DFT results

PdSc2Si2 (P4/mbm) was studied in r²SCAN, where its average volume per atom equals 17 A^3/atom.